First-principles data

4H-SiC, Zn replacing Si (Zn_Si), 4H polytype, hexagonal (h) Si site, charge -1, 1 unpaired electron; r²SCAN (remark: rough, as its electronic state depends on the k-points); Zn off-centering distance d_off: 0.07 Å